Calculated properties

compound, symmetry, theory, electrical resistivity at 300 K [uOhm cm], experimental value
orthorhombic Re2MoB, "Cmcm, no. 63", GGA-PBEsol, 32.2, -
WC-type molybdenum monocarbide, -, r²SCAN, 8.4, MoC (hexagonal): resistivity = 50 μΩ cm
hexagonal RhLa, "P63/mmc, no. 194", r²SCAN, 22.5, -
cubic Ti8C3N4, "P4332, no. 212", GGA-PBEsol, 78.9, -
tetragonal Ti5N4, "I4/m, no. 87", GGA-PBEsol, 38.5, -
orthorhombic Zr6Sc2Mg2C3N7, "Cmmm, no. 65", r²SCAN, 35.6, -